Computed values

r2SCAN meta-GGA gives NiRh2Cu6 [P-1] a mean atomic volume of 11.9 A^3/atom.